Mg2Ti2Se5 in P2_1/m | r2SCAN+rVV10 | magnetic moment per atom: 0.00 μB/atom
vanadium diantimonide in Pnnm, spin-restricted | r2SCAN | density: 7.27 g/cm3 | atomization energy per atom: 3.18 eV/atom | density of states at the Fermi level: 0.823 per eV per atom
Sr2O(O3) in Cmcm, (112) slab | r2SCAN (remark: perhaps lowered by a distortion) | surface energy: 0.53 J m⁻²
SrRu2Te5 in Cmcm | r2SCAN | E_form: -0.52 eV/atom
FeP3N6 in P4_2/nmc | r2SCAN+rVV10 | largest atomic magnetic moment: 3.78 μ_B | saturation magnetic polarisation J_s: 0.00 T | energy of the lowest non-ferromagnetic order relative to the ferromagnetic state: -46 meV per magnetic atom
Li5Fe4Co2As6 in P4mm | PBEsol+DMFT at 600 K with a fixed double counting | smaller of the magnetic-ion shares of the valence and conduction band edge states in DMFT, taken as 0 when no gap exists or a wide band sets it: 0.00 %
Ca2Cu2Si in C2/c | r2SCAN | shear modulus G: 32 GPa | Young's modulus: 82 GPa
In6O8(O2) in R-3 | r2SCAN | magnetic moment per atom: 0.00 μB/atom
BeSi(AsO4)2 in P-4 | r2SCAN | density: 3.17 g/cm3 | decomposition energy (negative if stable): 4 meV/atom | atomization energy per atom: 5.05 eV/atom
Fe3NS2 in Imm2 | r2SCAN | calculated minimum direct band gap: 0.20 eV
SrCu4O3 in Cm | r2SCAN | atomic volume: 13.9 A^3/atom
HgZnTe2 in P-4m2 | HSE06 | calculated energy gap: 0.90 eV